We ran AM05 on ordered Mg0.2Cd0.8Te (I-4m2) (-3% biaxial strain in the (001) plane, other dimensions held) and found that its total energy per atom referenced to zero strain is 17.30 meV atom⁻¹ and its average in-plane stress (σ_xx + σ_yy)/2 (tensile > 0) is -2.822 GPa.

We ran r²SCAN on Fe4Ag5 (I4/mmm) (on the lattice of Fe4Pt5) (remark: without LO-TO splitting) and found that its highest phonon wavenumber at q = 0 (without LO–TO splitting) is 302 cm^-1.

We ran r2SCAN+D3(BJ) on ordered Cs0.5Rb0.5KZnO2 (Amm2) and found that its low-frequency dielectric constant is 7.5.

When Ni2CuAl (Fm-3m) is calculated with HSE (remark: doubtful: it includes the strain energy of another functional's geometry), the ΔE relative to P4/mmm is 16.95 meV atom⁻¹.